formula & system & method & remark & result \\
\hline
HfO$_2$ (polar orthorhombic, No. 29) doped with La and Ta on 12.5% and 12.5% of the cation sites respectively & stress-free, one quasi-random Hf24La4Ta4O64 cell & GGA-PBEsol & the polar phase is strongly distorted & direction-averaged clamped-strain static permittivity 32.4; ε$_a$ at fixed strain (static, long axis) 22.6; static dielectric constant along b at fixed strain 33.1; ε$_{33}$^S (static, polar axis c) 41.3 \\
HfO$_2$ (polar orthorhombic, No. 29) doped with Al and Nb on 6.25% and 6.25% of the cation sites respectively & stress-free, one quasi-random Hf28Al2Nb2O64 cell & GGA-PBEsol & - & direction-averaged clamped-strain static permittivity 23.5; ε$_a$ at fixed strain (static, long axis) 20.1; static dielectric constant along b at fixed strain 26.0; ε$_{33}$^S (static, polar axis c) 24.5 \\
tetragonal (P42/nmc) phase of Hf$_{0.5}$Zr$_{0.5}$O$_2$ doped with Ba on 3.12% of cation sites, with 1.56% of the O sites vacant for charge compensation & clamped to the polar phase's (111) plane at +1% biaxial strain, in its own lowest orientation, one quasi-random Zr16Hf15BaO63 cell & LDA & the same calculation in r2SCAN+rVV10 missed its lab check; the tetragonal cell is distorted, and is tetragonal only on average & direction-averaged clamped-strain static permittivity 33.1; static ε^S$_{33}$ in the film frame, fourfold axis at ~55° to the film normal 31.7; lowest eigenvalue of the clamped static dielectric tensor 28.1; intermediate principal value of the clamped static dielectric tensor 31.0; maximum principal value of the clamped static dielectric tensor (constant strain) 40.2 \\
Hf$_{0.5}$Zr$_{0.5}$O$_2$ (polar orthorhombic Pca2₁) doped with Mg on 3.12% of the cation sublattice and charge-balanced by vacancies on 1.56% of O sites & (111) film at -3% biaxial strain, one quasi-random Zr16Hf15MgO63 cell & r2SCAN+rVV10 & not checked against measurements & direction-averaged clamped-strain static permittivity 22.2; through-thickness static dielectric constant at fixed strain 24.0; direction-averaged optical permittivity 4.84; ε$_a$ at fixed strain (static, long axis) 18.6; static dielectric constant along b at fixed strain 22.3; ε$_{33}$^S (static, polar axis c) 25.6 \\
polar orthorhombic (Pca21) ZrO2 with Mg on 3.12% of the cation sites and compensating vacancies on 1.56% of the O sites & stress-free, one quasi-random Zr31MgO63 cell & r²SCAN & - & direction-averaged clamped-strain static permittivity 25.7; ε$_a$ at fixed strain (static, long axis) 21.5; static dielectric constant along b at fixed strain 27.3; ε$_{33}$^S (static, polar axis c) 28.3 \\
monoclinic (P21/c) ZrO2 with Yb on 12.5% of the cation sites and compensating vacancies on 3.12% of the O sites & stress-free, one quasi-random Zr28Yb4O62 cell & LDA & - & direction-averaged clamped-strain static permittivity 18.4; lowest eigenvalue of the clamped static dielectric tensor 15.7; intermediate principal value of the clamped static dielectric tensor 19.4; maximum principal value of the clamped static dielectric tensor (constant strain) 20.2 \\
HfO$_2$:Ti (6.25 cat%) in the monoclinic P21/c phase & clamped to the polar phase's (001) plane at +3% biaxial strain, in its own lowest orientation, one quasi-random Hf30Ti2O64 cell & r²SCAN & not checked against measurements & direction-averaged clamped-strain static permittivity 19.5; clamped out-of-plane static permittivity, with the long and twofold axes both in the film plane 22.0; direction-averaged optical permittivity 4.65; lowest eigenvalue of the clamped static dielectric tensor 16.0; intermediate principal value of the clamped static dielectric tensor 20.3; maximum principal value of the clamped static dielectric tensor (constant strain) 22.3 \\
ZrO$_2$ (polar orthorhombic Pca2₁) doped with Mn on 9.38% of the cation sublattice and charge-balanced by vacancies on 4.69% of O sites & stress-free, one quasi-random Zr29Mn3O61 cell & r²SCAN & a more distorted form of the stress-free polar phase is lower & direction-averaged clamped-strain static permittivity 27.2; ε$_a$ at fixed strain (static, long axis) 22.2; static dielectric constant along b at fixed strain 26.6; ε$_{33}$^S (static, polar axis c) 32.7 \\
anatase-type TiO$_2$ with Ti-site co-doping by 2 Sc and 1 W per 8 formula units & lowest arrangement found, stress-free, space group Cm, the ideal anatase cell's axes a ≤ b, single domain at 0 K and fixed strain & r2SCAN+rVV10 with PBEsol's Born charges and ε∞ & this method missed its lab check; a very soft mode makes the permittivity uncertain along one axis; functionals disagree over twofold along one direction; functionals disagree on whether it's polar; the cell is polar, so this may be a frozen ferroelectric's response & average static dielectric constant 128; zero-frequency relative permittivity along a 286; ε$_b$(0) 75.3; static permittivity parallel to the c axis 21.1 \\
BaSnO$_3$ in its perovskite form & (110) film at -2% biaxial strain, space group Imma, pseudocubic axes a ≤ b, single domain at 0 K and fixed strain & GGA-PBEsol & not checked against measurements; functionals give different space groups & average static dielectric constant 18.7; static dielectric constant ε$_s$ normal to the film plane 19.3; zero-frequency relative permittivity along a 19.3; ε$_b$(0) 19.3; static permittivity parallel to the c axis 17.4 \\
monoclinic (P21/c) ZrO2 with Er on 6.25% of the cation sites and compensating vacancies on 1.56% of the O sites & stress-free, one quasi-random Zr30Er2O63 cell & GGA-PBEsol & - & direction-averaged clamped-strain static permittivity 20.1; lowest eigenvalue of the clamped static dielectric tensor 17.0; intermediate principal value of the clamped static dielectric tensor 20.8; maximum principal value of the clamped static dielectric tensor (constant strain) 22.6 \\
tetragonal HfO$_2$ (P42/nmc) with Zr on 50% of cation sites in a layer-by-layer filling of adjacent cation planes normal to the polar phase's c axis & stress-free, Hf16Zr16O64 cell & LDA & the same calculation in r2SCAN+rVV10 missed its lab check; functionals disagree widely & direction-averaged clamped-strain static permittivity 46.6; lowest eigenvalue of the clamped static dielectric tensor 19.1; intermediate principal value of the clamped static dielectric tensor 59.3; maximum principal value of the clamped static dielectric tensor (constant strain) 61.2 \\
Hf$_{0.5}$Zr$_{0.5}$O$_2$:Si (18.8 cat%) in the monoclinic P21/c phase & stress-free, one quasi-random Hf13Zr13Si6O64 cell & r²SCAN & the monoclinic phase is strongly distorted & direction-averaged clamped-strain static permittivity 18.5; lowest eigenvalue of the clamped static dielectric tensor 16.3; intermediate principal value of the clamped static dielectric tensor 18.6; maximum principal value of the clamped static dielectric tensor (constant strain) 20.7 \\
Ge-doped tetragonal Hf$_{0.25}$Zr$_{0.75}$O$_2$ (P42/nmc) with 6.25% of the cation sites substituted & stress-free, one quasi-random Zr23Hf7Ge2O64 cell & LDA & the same calculation in r2SCAN+rVV10 missed its lab check; the cell is held, and may deform if free & direction-averaged clamped-strain static permittivity 35.0; lowest eigenvalue of the clamped static dielectric tensor 21.9; intermediate principal value of the clamped static dielectric tensor 39.7; maximum principal value of the clamped static dielectric tensor (constant strain) 43.5 \\
perovskite-phase SrTiO$_3$ with Zn occupying 1 of the Sr sites in 8 formula units & stress-free, space group Amm2, pseudocubic axes a ≤ b ≤ c, single domain at 0 K and fixed strain & LDA & the same calculation in r2SCAN+rVV10 missed its lab check; the cell is polar, so this may be a frozen ferroelectric's response; omits the quantum motion that keeps real SrTiO3 non-polar & average static dielectric constant 82.2; zero-frequency relative permittivity along a 141; ε$_b$(0) 52.6; static permittivity parallel to the c axis 52.6 \\
polar orthorhombic (Pca21) ZrO$_2$ with Y on 12.5% of the cation sites and F on 6.25% of the anion sites & stress-free, one quasi-random Zr28Y4O60F4 cell & LDA & - & direction-averaged clamped-strain static permittivity 23.4; ε$_a$ at fixed strain (static, long axis) 20.4; static dielectric constant along b at fixed strain 24.6; ε$_{33}$^S (static, polar axis c) 25.1 \\